Relaxed structures from a DFT study of interstitial O near the interface of amorphous HfO2 on amorphous In2O3

They can include metastable forms and reference structures, such as a clean host or a free molecule. Learned potentials proposed many of the starting structures, and made any amorphous part.

A periodic cell (Hf40In52O159, charge -1, net moment 1 μB), relaxed in r2SCAN:
251
Lattice="11 0 0 0 11 0 0 0 26.2338" pbc="T T T"
O 10.884 9.414 0.062
Hf 5.401 5.506 0.199
Hf 7.652 8.207 0.194
O 5.851 9.487 0.238
O 9.458 7.119 0.261
O 1.044 0.66 0.543
O 10.812 4.625 0.521
In 9.722 0.118 0.591
O 3.77 6.499 0.629
O 7.657 0.824 0.707
In 1.682 5.713 0.824
In 0.658 2.748 0.904
O 2.608 3.662 0.921
O 2.92 9.7 1.227
In 5.659 0.351 1.36
O 3.739 1.312 1.537
In 4.393 8.286 1.542
O 8.655 9.347 1.674
O 9.878 1.925 1.751
O 6.466 7.385 1.763
In 7.914 2.84 1.975
O 5.507 4.674 2.009
In 10.666 8.376 1.982
O 1.498 7.447 2.181
In 2.118 0.203 2.475
O 6.064 2.046 2.59
In 4.14 3.107 2.624
O 1.068 4.978 2.911
O 8.177 4.698 3.009
O 1.33 2.04 3.123
O 0.173 10.247 3.12
O 5.566 10.144 3.181
In 7.4 9.09 3.309
In 6.413 5.932 3.429
In 10.097 5.32 3.495
O 4.248 7.459 3.51
O 9.899 7.426 3.704
In 10.319 1.426 3.789
In 2.313 6.525 3.867
O 8.263 1.958 4.004
O 3.5 4.503 4.146
In 6.336 0.94 4.499
O 2.674 10.584 4.485
O 4.344 1.986 4.597
O 10.413 3.441 4.613
In 1.551 3.624 4.556
O 7.095 7.53 4.555
In 4.215 9.056 4.9
O 7.845 10.386 4.894
In 0.802 9.671 5.101
In 8.306 3.569 5.419
O 6.403 4.977 5.388
O 2.216 8.104 5.37
O 9.247 5.471 5.646
O 1.318 5.581 5.61
In 8.932 7.5 5.635
O 10.669 0.525 5.653
In 4.77 3.708 5.768
In 3.204 0.897 6.097
O 6.712 2.357 6.15
O 5.095 10.682 6.138
O 1.811 2.563 6.356
O 10.333 8.9 6.448
In 8.972 10.574 6.605
O 4.62 7.896 6.667
In 10.773 4.953 7.005
In 2.639 6.719 7.037
In 6.037 6.311 7.112
O 4.193 5.175 7.24
O 7.59 7.866 7.199
O 4.213 2.333 7.429
O 9.655 3.106 7.377
In 0.325 1.59 7.493
O 1.868 10.878 7.522
In 6.011 1.342 7.799
In 5.759 9.303 7.87
O 7.413 10.751 8.042
O 1.577 5.004 8.161
O 10.092 6.452 8.319
O 10.122 0.088 8.362
In 2.978 3.592 8.536
O 7.295 5.125 8.58
O 1.682 7.679 8.598
In 0.34 9.238 8.559
O 4.71 10.926 8.939
In 8.273 7.143 9.095
O 5.946 7.604 9.098
O 1.519 2.13 9.329
In 8.706 3.461 9.307
In 2.664 0.298 9.527
O 6.635 2.365 9.531
In 0.703 6.03 9.743
O 9.562 8.845 9.711
O 10.46 4.307 9.965
In 8.653 10.789 9.995
In 6.033 4.458 10.148
O 4.045 4.116 10.204
O 1.355 9.957 10.384
O 9.322 1.785 10.616
In 5.617 0.796 10.77
O 6.694 9.991 10.774
In 0.375 2.849 11.101
In 5.658 7.973 11.125
O 7.921 7.283 11.186
O 3.545 7.412 11.237
O 3.639 1.036 11.263
O 7.82 4.231 11.287
O 1.657 4.743 11.528
O 0.442 7.141 11.464
O 5.721 5.873 11.698
In 9.679 8.261 11.841
In 1.974 8.604 11.84
In 3.646 5.4 11.962
O 8.998 10.273 12.098
In 8.293 2.566 12.426
O 6.695 1.208 12.459
In 7.659 5.835 12.727
O 1.074 1.682 12.777
In 3.139 2.146 12.943
O 10.222 3.674 12.866
In 0.231 5.51 12.989
O 4.448 3.686 13.122
O 5.8 8.679 13.106
In 7.115 10.275 13.181
O 0.225 9.018 13.314
O 9.485 6.768 13.425
O 3.117 9.072 13.527
In 10.249 10.803 13.676
O 9.281 1.587 14.036
O 3.95 6.095 14.135
O 7.219 3.439 14.192
O 1.53 4.07 14.274
O 6.663 5.983 14.544
O 3.723 0.973 14.551
Hf 0.169 2.667 14.569
Hf 4.522 8.084 14.667
O 8.85 9.367 14.691
Hf 5.411 4.28 14.812
O 0.789 6.48 14.802
In 2.251 10.445 14.777
O 6.936 0.328 15.129
O 0.539 0.575 15.175
Hf 10.461 7.985 15.214
Hf 2.448 5.526 15.542
Hf 7.971 2.186 15.648
O 9.698 3.602 15.68
O 6.231 8.44 15.662
O 1.186 8.909 15.772
O 3.602 3.86 15.922
O 3.861 9.764 16.083
Hf 4.957 0.627 16.184
O 9.172 6.489 16.235
O 5.917 2.591 16.263
O 3.392 7.212 16.321
Hf 7.125 6.832 16.432
Hf 8.083 10.011 16.54
O 9.193 0.76 16.61
O 0.942 2.505 16.595
O 5.71 5.342 16.717
O 9.943 9.084 16.999
Hf 9.395 4.739 17.3
Hf 0.141 0.865 17.447
O 1.823 5.107 17.418
Hf 2.372 8.584 17.375
O 8.052 3.217 17.505
O 6.297 10.778 17.486
O 3.634 1.179 17.559
Hf 2.603 3.163 17.66
O 7.528 8.363 17.742
Hf 6.267 3.996 18.04
O 1.418 10.388 18.006
O 0.814 7.505 18.183
O 7.669 5.626 18.261
O 4.43 3.423 18.577
O 10.647 4.515 18.783
O 8.555 10.289 18.862
O 10.089 1.622 19.043
O 1.524 1.719 18.961
Hf 10.198 8.669 19.019
Hf 6.591 9.694 19.145
O 3.299 9.042 19.171
Hf 2.976 0.174 19.355
Hf 1.268 5.875 19.428
O 2.147 3.928 19.648
O 5.831 7.905 19.578
O 3.217 6.25 19.708
O 9.11 7.268 19.874
O 5.003 10.838 19.865
Hf 0.254 2.997 20.15
O 6.144 4.542 20.08
Hf 7.178 6.459 20.225
Hf 8.958 0.614 20.45
O 10.547 10.068 20.426
O 7.224 1.835 20.548
Hf 4.083 3.743 20.541
Hf 4.036 7.694 20.647
O 0.502 7.608 20.688
O 3.655 1.748 20.812
O 7.167 10.278 21.074
O 2.125 10.673 21.126
O 0.319 5.004 21.189
O 9.613 2.519 21.35
O 8.457 5.2 21.309
Hf 5.638 0.825 21.52
O 5.488 6.609 21.64
Hf 7.504 3.504 21.807
Hf 9.94 6.59 21.876
Hf 0.872 9.3 21.947
O 1.132 2.564 21.992
O 3.174 4.724 22.038
O 7.808 7.659 21.951
O 5.423 2.913 22.077
O 2.796 8.05 22.193
O 9.182 0.207 22.414
Hf 2.483 1.055 22.727
O 10.017 8.589 22.735
O 4.287 10.908 22.705
Hf 8.04 9.591 22.916
O 0.681 0.275 23.157
Hf 1.261 4.369 23.174
Hf 10.244 1.815 23.325
O 6.556 4.733 23.27
O 0.56 6.431 23.332
O 8.118 2.601 23.431
Hf 6.638 6.745 23.421
O 6.745 0.254 23.555
Hf 4.501 4.366 23.577
O 3.242 2.701 23.727
O 6.203 8.755 23.735
O 10.302 3.956 23.776
O 9.007 6.423 23.881
O 1.195 8.944 23.987
Hf 2.646 7.219 24.13
O 4.69 6.344 24.208
O 2.536 5.155 24.512
Hf 5.007 10.25 24.509
O 0.78 2.737 24.653
Hf 10.465 7.875 24.744
O 2.946 0.345 24.788
O 8.608 9.119 24.875
O 9.36 1.106 25.026
O 3.577 8.828 25.008
Hf 7.391 1.726 25.074
In 9.222 4.95 25.433
O 5.397 1.081 25.536
O 4.962 3.825 25.502
O 6.934 6.506 25.542
O 1.278 7.283 25.706
Hf 1.86 9.927 25.732
In 3.491 2.205 25.79
O 7.811 3.543 26.142

A periodic cell (Hf40In52O159, net moment 2 μB), relaxed in r2SCAN:
251
Lattice="11 0 0 0 11 0 0 0 26.2338" pbc="T T T"
O 10.872 9.414 0.061
Hf 5.407 5.514 0.216
Hf 7.652 8.195 0.217
O 5.848 9.479 0.235
O 9.46 7.115 0.274
O 1.036 0.659 0.549
O 10.823 4.614 0.51
In 9.724 0.123 0.601
O 3.764 6.495 0.622
O 7.657 0.818 0.706
In 1.683 5.708 0.825
In 0.666 2.747 0.935
O 2.614 3.659 0.922
O 2.915 9.698 1.228
In 5.659 0.344 1.36
O 3.738 1.306 1.537
In 4.381 8.279 1.544
O 6.437 7.346 1.738
O 8.647 9.338 1.69
O 9.872 1.927 1.761
In 7.909 2.841 1.98
O 5.506 4.66 2.014
In 10.666 8.37 1.984
O 1.502 7.445 2.177
In 2.117 0.2 2.481
O 6.064 2.037 2.591
In 4.141 3.099 2.627
O 1.061 4.973 2.908
O 8.178 4.701 3.002
O 1.326 2.04 3.122
O 0.168 10.247 3.115
O 5.562 10.143 3.189
In 7.4 9.109 3.33
In 6.41 5.926 3.43
In 10.093 5.321 3.503
O 4.244 7.458 3.514
O 9.928 7.431 3.725
In 10.313 1.431 3.8
In 2.308 6.523 3.867
O 8.258 1.964 4.014
O 3.499 4.497 4.147
In 6.33 0.947 4.507
O 7.106 7.525 4.54
O 2.665 10.583 4.493
O 4.344 1.978 4.606
O 10.415 3.442 4.631
In 1.553 3.623 4.555
In 4.203 9.054 4.903
O 7.828 10.396 4.92
In 0.786 9.66 5.088
In 8.296 3.569 5.428
O 6.396 4.973 5.39
O 2.207 8.104 5.372
O 9.233 5.47 5.641
O 1.319 5.581 5.606
In 8.934 7.5 5.641
O 10.665 0.521 5.657
In 4.762 3.703 5.774
In 3.197 0.893 6.104
O 6.709 2.352 6.168
O 5.082 10.672 6.161
O 1.811 2.564 6.357
O 10.328 8.906 6.459
In 8.964 10.578 6.621
O 4.607 7.887 6.672
In 10.77 4.949 6.982
In 2.631 6.72 7.037
In 6.03 6.31 7.109
O 4.186 5.172 7.245
O 7.574 7.87 7.188
O 4.205 2.327 7.442
O 9.653 3.111 7.386
In 0.322 1.597 7.489
O 1.866 10.884 7.544
In 6.005 1.343 7.82
In 5.739 9.304 7.868
O 7.409 10.746 8.085
O 1.561 5.003 8.157
O 10.071 6.443 8.3
O 10.12 0.102 8.365
In 2.974 3.602 8.534
In 0.349 9.257 8.548
O 7.288 5.133 8.582
O 1.675 7.681 8.604
O 4.716 10.931 8.977
In 8.263 7.157 9.084
O 5.957 7.627 9.116
O 1.509 2.144 9.334
In 8.703 3.48 9.304
In 2.663 0.318 9.538
O 6.63 2.37 9.549
In 0.675 6.04 9.721
O 9.561 8.85 9.699
O 10.44 4.333 10.002
In 8.658 10.802 9.987
In 6.029 4.465 10.147
O 4.041 4.137 10.201
O 1.346 9.974 10.387
O 9.324 1.8 10.615
In 5.599 0.819 10.803
O 6.657 9.987 10.885
In 0.366 2.851 11.094
O 7.923 7.303 11.188
In 5.679 7.988 11.153
O 3.617 1.066 11.285
O 7.816 4.241 11.29
O 3.575 7.446 11.26
O 1.665 4.731 11.536
O 0.448 7.136 11.456
O 5.724 5.885 11.702
In 9.692 8.27 11.825
In 1.972 8.609 11.817
In 3.646 5.412 11.95
O 9.031 10.291 12.068
In 8.307 2.581 12.425
O 6.707 1.236 12.47
In 7.668 5.843 12.71
O 1.023 1.641 12.778
O 10.226 3.682 12.883
In 3.091 2.178 12.961
In 0.236 5.512 12.973
O 4.443 3.689 13.121
O 5.856 8.652 13.22
In 7.157 10.298 13.167
O 0.258 9.026 13.295
O 9.487 6.787 13.422
O 3.112 9.062 13.529
In 10.332 10.851 13.59
O 9.288 1.582 14.036
O 3.905 6.123 14.113
O 7.238 3.455 14.204
O 1.559 4.037 14.26
O 3.714 0.975 14.542
O 6.633 5.99 14.515
Hf 0.167 2.668 14.581
Hf 4.46 8.085 14.654
O 8.911 9.418 14.665
Hf 5.411 4.248 14.804
O 0.791 6.468 14.792
In 2.259 10.449 14.793
O 6.962 0.33 15.117
O 0.551 0.582 15.188
Hf 10.465 7.992 15.187
Hf 2.444 5.514 15.537
Hf 7.982 2.18 15.64
O 6.358 8.458 15.597
O 9.7 3.583 15.693
O 1.184 8.916 15.785
O 3.609 3.858 15.92
O 3.906 9.736 16.06
Hf 4.962 0.645 16.175
O 5.918 2.583 16.24
O 9.178 6.426 16.204
O 3.41 7.203 16.327
Hf 7.17 6.727 16.369
Hf 8.117 10.04 16.51
O 9.221 0.759 16.622
O 0.951 2.526 16.601
O 5.726 5.303 16.696
O 9.871 8.955 17.002
Hf 9.407 4.707 17.321
O 1.833 5.105 17.418
Hf 2.381 8.574 17.39
Hf 0.165 0.884 17.454
O 3.614 1.157 17.537
O 8.053 3.193 17.515
O 6.319 10.837 17.471
O 7.288 8.388 17.566
Hf 2.615 3.167 17.664
O 1.383 10.363 18.031
Hf 6.277 3.978 18.051
O 7.671 5.626 18.234
O 0.85 7.494 18.189
O 4.447 3.389 18.58
O 10.662 4.509 18.796
O 8.539 10.208 18.833
O 10.094 1.61 19.044
O 1.534 1.722 18.96
Hf 10.252 8.668 19.038
Hf 6.547 9.736 19.14
O 3.336 9.061 19.155
Hf 2.978 0.18 19.369
Hf 1.288 5.864 19.437
O 2.166 3.928 19.647
O 5.857 7.934 19.595
O 3.227 6.276 19.702
O 9.047 7.329 19.796
O 5.008 10.877 19.868
O 6.151 4.543 20.075
Hf 0.26 2.99 20.161
Hf 7.173 6.463 20.242
Hf 8.957 0.594 20.443
O 10.541 10.083 20.441
O 7.23 1.835 20.541
Hf 4.096 3.728 20.55
O 0.467 7.607 20.679
Hf 4.046 7.706 20.661
O 3.648 1.747 20.83
O 7.173 10.279 21.059
O 2.128 10.663 21.123
O 0.336 4.997 21.192
O 9.615 2.506 21.345
O 8.488 5.196 21.272
Hf 5.655 0.832 21.554
O 5.487 6.618 21.635
Hf 7.526 3.502 21.798
Hf 9.946 6.584 21.892
O 1.139 2.557 21.987
O 3.189 4.721 22.032
O 7.825 7.635 21.957
Hf 0.866 9.314 21.97
O 5.439 2.908 22.081
O 2.779 8.049 22.186
O 9.17 0.206 22.408
Hf 2.488 1.055 22.733
O 10.013 8.588 22.741
O 4.279 10.903 22.703
Hf 8.037 9.587 22.914
O 0.678 0.262 23.14
Hf 1.27 4.357 23.175
O 6.565 4.746 23.239
Hf 10.241 1.808 23.327
O 0.557 6.428 23.326
O 8.121 2.604 23.431
Hf 6.637 6.751 23.436
O 6.735 0.263 23.534
Hf 4.511 4.371 23.582
O 3.247 2.704 23.725
O 6.184 8.766 23.693
O 10.308 3.947 23.765
O 9.019 6.41 23.886
O 1.19 8.941 23.997
Hf 2.64 7.219 24.134
O 4.691 6.35 24.202
O 2.542 5.155 24.506
Hf 5 10.244 24.51
O 0.786 2.724 24.639
O 2.939 0.349 24.789
Hf 10.458 7.87 24.754
O 8.579 9.094 24.87
O 9.356 1.091 25.021
O 3.57 8.83 25.008
Hf 7.391 1.726 25.078
In 9.232 4.932 25.43
O 5.398 1.076 25.533
O 4.974 3.832 25.501
O 6.938 6.503 25.534
O 1.27 7.273 25.705
Hf 1.853 9.933 25.739
In 3.499 2.209 25.791
O 7.817 3.533 26.14

A periodic cell (Hf40In52O159, charge -2), relaxed in r2SCAN:
251
Lattice="11 0 0 0 11 0 0 0 26.2338" pbc="T T T"
O 10.888 9.41 0.067
Hf 5.388 5.496 0.189
Hf 7.666 8.21 0.197
O 10.796 4.63 0.335
O 9.462 7.162 0.286
O 5.851 9.491 0.254
In 0.571 2.7 0.456
In 9.73 0.103 0.632
O 1.06 0.613 0.573
O 3.755 6.474 0.648
O 7.677 0.824 0.731
In 1.651 5.669 0.822
O 2.519 3.605 0.907
O 2.937 9.688 1.264
In 5.66 0.355 1.371
O 3.745 1.314 1.534
In 4.404 8.27 1.527
O 9.957 1.97 1.715
O 8.656 9.369 1.69
O 6.494 7.417 1.8
In 7.948 2.825 1.961
O 5.494 4.681 2.012
In 10.652 8.366 1.983
O 1.478 7.432 2.174
In 2.126 0.22 2.48
O 6.075 2.061 2.589
In 4.119 3.103 2.614
O 1.039 4.975 2.902
O 8.168 4.663 3.069
O 0.176 10.236 3.121
O 5.578 10.16 3.203
In 7.397 9.071 3.314
O 1.421 1.945 3.37
In 6.395 5.935 3.433
In 10.092 5.33 3.525
O 4.253 7.453 3.506
O 9.863 7.431 3.707
In 10.376 1.453 3.769
In 2.309 6.525 3.851
O 8.305 1.918 3.968
O 3.494 4.513 4.138
In 6.354 0.933 4.483
O 2.7 10.556 4.498
O 4.359 1.991 4.594
O 10.411 3.458 4.646
In 1.553 3.64 4.578
O 7.071 7.524 4.582
In 4.226 9.054 4.896
O 7.838 10.358 4.915
In 0.809 9.679 5.097
In 8.299 3.574 5.36
O 6.393 4.977 5.392
O 2.21 8.093 5.364
O 1.298 5.589 5.606
In 8.921 7.515 5.646
O 10.677 0.536 5.661
O 9.226 5.483 5.666
In 4.768 3.711 5.757
In 3.196 0.915 6.072
O 6.745 2.347 6.124
O 5.105 10.694 6.152
O 1.833 2.615 6.425
O 10.337 8.906 6.452
In 8.984 10.595 6.6
O 4.616 7.902 6.666
In 10.759 4.948 7.005
In 2.625 6.724 7.029
In 6.03 6.315 7.105
O 4.18 5.182 7.226
O 7.582 7.872 7.212
O 4.237 2.339 7.417
O 9.664 3.101 7.398
In 0.328 1.596 7.497
O 1.877 10.894 7.519
In 6.021 1.334 7.771
In 5.764 9.308 7.861
O 7.426 10.754 8.049
O 1.565 5.018 8.163
O 10.084 6.452 8.324
O 10.13 0.088 8.372
In 2.961 3.586 8.497
O 7.285 5.132 8.581
O 1.678 7.687 8.598
In 0.335 9.242 8.558
O 4.715 10.928 8.938
In 8.266 7.143 9.1
O 5.934 7.612 9.1
O 1.518 2.131 9.344
In 8.704 3.462 9.307
In 2.669 0.3 9.521
O 6.637 2.366 9.511
In 0.695 6.037 9.744
O 9.561 8.845 9.721
O 10.448 4.319 9.987
In 8.656 10.789 9.997
In 6.018 4.45 10.134
O 4.027 4.115 10.181
O 1.357 9.961 10.382
O 9.32 1.784 10.621
In 5.624 0.801 10.751
O 6.697 9.993 10.778
In 0.378 2.855 11.104
In 5.649 7.974 11.122
O 7.913 7.285 11.188
O 3.536 7.414 11.239
O 3.648 1.024 11.262
O 7.804 4.224 11.283
O 1.653 4.748 11.535
O 0.438 7.145 11.466
O 5.713 5.87 11.685
In 9.673 8.261 11.849
In 1.967 8.609 11.841
In 3.641 5.398 11.953
O 8.99 10.273 12.109
In 8.293 2.566 12.427
O 6.685 1.218 12.451
In 7.652 5.829 12.719
O 1.086 1.695 12.78
In 3.151 2.137 12.935
O 10.218 3.673 12.868
In 0.226 5.512 12.993
O 4.447 3.688 13.114
O 5.788 8.683 13.098
In 7.098 10.283 13.173
O 0.221 9.019 13.318
O 9.479 6.761 13.422
O 3.11 9.075 13.529
In 10.232 10.792 13.699
O 9.28 1.586 14.036
O 3.951 6.098 14.132
O 7.219 3.435 14.191
O 1.517 4.081 14.283
O 3.728 0.97 14.549
O 6.661 5.979 14.536
Hf 0.17 2.667 14.57
Hf 4.517 8.086 14.667
O 8.853 9.357 14.705
Hf 5.409 4.279 14.809
O 0.793 6.493 14.8
In 2.25 10.448 14.78
O 6.94 0.322 15.125
O 0.539 0.578 15.173
Hf 10.461 7.985 15.229
Hf 2.448 5.53 15.543
Hf 7.969 2.182 15.65
O 6.231 8.439 15.645
O 9.693 3.597 15.678
O 1.181 8.922 15.785
O 3.602 3.862 15.913
O 3.861 9.766 16.085
Hf 4.955 0.63 16.191
O 9.174 6.488 16.226
O 5.914 2.589 16.254
O 3.388 7.219 16.321
Hf 7.127 6.834 16.425
O 9.194 0.753 16.61
O 0.941 2.505 16.595
Hf 8.081 10.005 16.553
O 5.709 5.348 16.709
O 9.931 9.063 17.018
Hf 9.392 4.739 17.298
O 1.828 5.11 17.413
Hf 2.377 8.594 17.386
Hf 0.14 0.869 17.457
O 8.048 3.216 17.503
O 6.303 10.79 17.488
O 3.624 1.179 17.553
Hf 2.604 3.165 17.661
O 7.488 8.362 17.745
Hf 6.267 4.006 18.04
O 1.407 10.386 18.027
O 7.677 5.633 18.245
O 0.827 7.508 18.185
O 4.431 3.426 18.566
O 10.65 4.516 18.77
O 8.556 10.281 18.873
O 10.089 1.621 19.042
O 1.526 1.724 18.962
Hf 10.222 8.675 19.046
O 3.302 9.043 19.183
Hf 6.589 9.71 19.161
Hf 2.973 0.184 19.379
Hf 1.268 5.879 19.434
O 2.146 3.933 19.637
O 5.825 7.931 19.619
O 3.225 6.24 19.724
O 9.11 7.28 19.868
O 5.004 10.869 19.851
O 6.135 4.582 20.046
Hf 0.256 3.002 20.149
Hf 7.18 6.473 20.221
O 10.551 10.085 20.444
Hf 8.958 0.617 20.472
O 7.235 1.849 20.549
Hf 4.084 3.779 20.536
O 0.5 7.619 20.691
Hf 4.03 7.69 20.671
O 3.669 1.77 20.81
O 7.156 10.302 21.086
O 2.154 10.679 21.148
O 0.325 5.021 21.163
O 9.618 2.51 21.341
O 8.451 5.214 21.291
Hf 5.612 0.864 21.51
O 5.476 6.585 21.654
Hf 7.546 3.503 21.825
Hf 9.942 6.579 21.894
O 7.79 7.669 21.941
O 1.149 2.574 21.976
O 5.463 2.965 22.021
Hf 0.868 9.329 21.979
O 3.168 4.704 22.055
O 2.798 8.038 22.216
O 9.167 0.22 22.439
O 10.012 8.591 22.743
O 4.3 10.919 22.709
Hf 2.461 1.075 22.782
Hf 8.037 9.596 22.926
O 0.649 0.238 23.105
Hf 1.181 4.352 23.207
Hf 10.269 1.847 23.345
O 6.595 4.727 23.306
O 8.104 2.556 23.439
O 0.535 6.438 23.355
Hf 6.629 6.752 23.426
O 6.756 0.235 23.604
O 10.201 4.025 23.577
Hf 4.521 4.342 23.564
O 3.46 2.605 23.697
O 6.198 8.749 23.744
O 8.958 6.485 23.888
O 1.199 8.937 24.005
Hf 2.644 7.189 24.146
O 4.684 6.326 24.228
O 2.511 5.114 24.515
Hf 4.998 10.252 24.516
O 0.973 2.567 24.556
O 2.949 0.293 24.803
Hf 10.461 7.88 24.762
O 8.611 9.159 24.893
O 3.591 8.791 25.034
O 9.424 1.185 25.089
Hf 7.395 1.696 25.09
In 9.175 4.883 25.267
O 4.942 3.824 25.519
O 5.399 1.073 25.558
O 6.919 6.521 25.56
O 1.286 7.281 25.723
In 3.464 2.196 25.772
Hf 1.874 9.88 25.767
O 7.791 3.536 26.13

A periodic cell (Hf40In52O159, charge +2), relaxed in r2SCAN:
251
Lattice="11 0 0 0 11 0 0 0 26.2338" pbc="T T T"
O 7.621 3.422 0.018
Hf 7.47 8.331 0.045
O 10.962 9.38 0.079
Hf 5.424 5.591 0.292
O 5.764 9.54 0.281
O 9.495 7.243 0.383
O 1.041 0.753 0.509
In 9.764 0.089 0.585
O 3.752 6.587 0.578
O 7.669 0.744 0.65
O 9.582 5.821 0.713
O 2.616 3.67 0.911
In 1.749 5.704 0.883
In 0.662 2.761 1.21
O 2.765 9.652 1.159
In 5.681 0.402 1.4
O 8.589 9.36 1.528
O 3.73 1.298 1.551
O 6.384 7.327 1.626
In 4.329 8.359 1.601
O 9.825 1.876 1.782
In 10.697 8.419 2.029
In 7.905 2.859 2.066
O 5.413 4.745 2.081
O 0.567 4.581 2.301
O 1.377 7.215 2.368
In 2.122 0.136 2.482
O 6.039 2.087 2.592
In 4.109 3.135 2.639
O 1.307 1.938 3.192
O 8.098 4.66 3.189
O 5.639 10.149 3.165
O 0.201 10.197 3.186
In 7.531 9.113 3.284
In 6.419 6.008 3.449
In 10.068 5.419 3.525
O 9.603 7.519 3.604
O 4.224 7.587 3.567
In 10.233 1.346 3.834
O 8.202 1.897 4.012
O 3.272 4.603 4.096
In 2.385 6.607 4.072
In 6.32 0.964 4.519
O 4.249 2.141 4.549
In 1.4 3.613 4.487
O 2.733 10.538 4.497
O 10.294 3.394 4.553
O 6.953 7.657 4.59
O 7.932 10.373 4.884
In 4.41 9.147 5
O 0.782 5.601 5.065
In 0.898 9.72 5.256
In 8.241 3.622 5.355
O 6.29 5.092 5.382
In 8.858 7.581 5.645
O 2.277 8.075 5.604
O 10.689 0.525 5.683
O 9.092 5.537 5.697
In 4.7 3.811 5.754
O 5.126 10.919 6.045
In 3.183 0.994 6.053
O 6.645 2.472 6.114
O 1.764 2.661 6.335
O 10.359 8.889 6.47
In 8.99 10.573 6.625
In 10.717 5.033 6.929
O 4.738 8.127 6.858
In 6.085 6.368 7.132
O 4.19 5.329 7.211
O 9.673 3.131 7.344
O 7.616 7.923 7.3
O 4.175 2.443 7.392
In 2.885 7.019 7.354
In 0.304 1.635 7.483
O 1.863 10.918 7.462
In 5.957 1.383 7.742
O 1.598 5.198 7.941
O 7.431 10.848 8.017
O 10.156 6.529 8.309
In 5.923 9.295 8.281
O 10.146 0.084 8.381
In 2.908 3.689 8.467
O 7.352 5.075 8.552
In 0.287 9.23 8.621
O 1.752 7.792 8.854
O 4.651 10.988 8.887
In 8.312 7.05 9.136
O 5.947 7.37 9.186
O 1.52 2.187 9.293
In 8.704 3.418 9.258
In 2.623 0.336 9.51
O 6.604 2.334 9.53
In 0.717 6.013 9.716
O 9.528 8.827 9.737
O 10.482 4.3 9.865
In 8.633 10.78 9.969
O 4.034 4.222 10.101
In 6.046 4.455 10.116
O 6.604 9.841 10.427
O 1.304 10.037 10.458
O 9.347 1.75 10.605
In 5.593 0.718 10.746
In 0.354 2.869 11.06
O 7.856 4.173 11.236
O 7.942 7.205 11.228
In 5.724 7.851 11.228
O 3.622 1.029 11.27
O 3.604 7.365 11.285
O 1.658 4.708 11.48
O 0.464 7.124 11.459
O 5.76 5.757 11.793
In 9.685 8.222 11.847
In 2.018 8.578 11.787
In 3.659 5.338 11.942
O 8.963 10.226 12.075
O 6.757 1.011 12.389
In 8.259 2.494 12.378
O 0.989 1.591 12.715
In 7.744 5.707 12.749
O 10.228 3.655 12.836
In 3.102 2.092 12.972
In 0.258 5.479 12.966
O 4.403 3.64 13.122
O 5.831 8.692 13.17
In 10.521 10.997 13.241
O 0.192 9.044 13.303
O 9.529 6.742 13.438
In 7.232 10.204 13.364
O 3.094 9.025 13.539
O 9.274 1.534 13.987
O 7.187 3.426 14.095
O 1.555 3.978 14.248
O 4.022 6.045 14.187
O 3.675 0.956 14.6
Hf 0.137 2.643 14.59
O 6.799 5.954 14.583
O 0.828 6.465 14.739
Hf 4.506 8.072 14.714
Hf 5.396 4.304 14.782
O 8.725 9.23 14.761
In 2.237 10.388 14.82
O 0.511 0.53 15.108
Hf 10.472 8.007 15.126
O 6.917 0.356 15.175
Hf 2.445 5.493 15.532
Hf 7.96 2.221 15.596
O 9.693 3.641 15.627
O 6.155 8.377 15.838
O 1.203 8.819 15.772
O 3.599 3.833 15.938
O 3.864 9.735 16.091
Hf 4.937 0.598 16.202
O 5.925 2.607 16.244
O 9.297 6.542 16.305
O 3.352 7.176 16.336
Hf 7.185 6.823 16.414
Hf 8.116 10.09 16.537
O 9.154 0.856 16.601
O 0.904 2.418 16.613
O 5.719 5.36 16.693
O 10.099 9.46 16.971
Hf 9.439 4.73 17.289
Hf 0.107 0.715 17.391
O 1.756 5.047 17.392
Hf 2.313 8.514 17.414
O 8.064 3.241 17.458
O 6.256 10.671 17.487
O 3.69 1.161 17.636
Hf 2.59 3.098 17.643
O 7.861 8.357 17.784
O 1.587 10.403 17.898
Hf 6.262 3.989 17.979
O 7.678 5.615 18.242
O 0.694 7.485 18.19
O 4.429 3.423 18.558
O 10.634 4.411 18.814
Hf 9.945 8.594 18.816
O 8.481 10.372 18.85
O 1.532 1.643 18.982
O 10.118 1.514 19.067
Hf 6.584 9.646 19.149
O 3.222 8.992 19.267
Hf 2.963 0.125 19.379
Hf 1.249 5.793 19.375
O 5.866 7.808 19.483
O 3.198 6.213 19.615
O 2.162 3.859 19.66
O 9.136 7.116 19.923
O 5.012 10.749 19.9
Hf 0.278 2.892 20.141
O 6.187 4.446 20.08
Hf 7.194 6.363 20.201
O 10.536 9.828 20.279
Hf 8.984 0.547 20.436
Hf 4.155 3.644 20.518
O 7.28 1.767 20.642
Hf 4.053 7.601 20.588
O 0.619 7.362 20.735
O 3.708 1.688 20.849
O 7.206 10.204 21.104
O 0.319 4.863 21.207
O 1.992 10.688 21.22
O 9.626 2.444 21.404
O 8.444 5.121 21.355
Hf 5.683 0.752 21.54
O 5.531 6.555 21.622
Hf 9.968 6.488 21.838
Hf 0.918 9.044 21.788
Hf 7.564 3.434 21.892
O 3.273 4.706 21.975
O 7.798 7.653 21.979
O 1.103 2.44 22.062
O 5.486 2.852 22.167
O 2.857 7.959 22.178
O 9.387 0.054 22.386
O 10.085 8.463 22.664
O 4.328 10.828 22.718
Hf 2.551 1.009 22.801
Hf 8.135 9.504 22.923
Hf 1.462 4.426 22.985
Hf 10.306 1.642 23.299
O 0.6 6.312 23.297
O 6.617 4.702 23.361
Hf 6.633 6.723 23.401
O 6.835 0.277 23.511
O 8.439 2.887 23.647
Hf 4.541 4.366 23.622
O 0.876 0.407 23.742
O 3.134 2.764 23.754
O 9.109 6.292 23.858
O 1.199 8.867 23.93
O 6.404 8.727 24.042
O 4.736 6.393 24.179
Hf 2.711 7.239 24.171
O 0.239 3.314 24.305
O 2.639 5.174 24.43
Hf 5.041 10.301 24.559
Hf 10.541 7.767 24.714
O 3.163 0.411 24.846
O 8.79 9.026 24.853
O 9.394 1 24.99
O 3.564 8.905 24.965
Hf 7.455 1.675 25.106
In 8.803 4.769 25.246
O 5.471 1.129 25.531
O 7.042 6.444 25.528
O 4.936 3.915 25.552
O 10.827 3.882 25.584
Hf 1.807 10.084 25.578
O 1.246 7.116 25.697
In 3.553 2.255 25.838
